Computed values

Crystal; Space group; Functional; Energy relative to the P6322 structure [meV/atom]
SiS2 (silicon disulfide); Pa-3; DFT-LDA; 55.80